Task: estimate the DFT-r2SCAN result for Hf2NbSn (Cmcm).
Answer: ρ 11.53 g cm⁻³, energy above the convex hull of competing phases -9 meV atom⁻¹, E_coh 5.92 eV/atom and DOS at the Fermi level 0.77 per eV per atom

Q: What does r2SCAN+rVV10 give for ScInSe3 (Cmc21)?
A: The ρ is 5.16 g cm⁻³, the energy above the convex hull of competing phases is 62 meV atom⁻¹ and the E_coh is 4.26 eV/atom.

Q: What does r2SCAN+rVV10 give for tetragonal MoCaSr₂O₆ (I4/m, No. 87)?
A: The ρ is 4.97 g cm⁻³, the energy above the convex hull of competing phases is 16 meV atom⁻¹ and the E_coh is 5.89 eV/atom.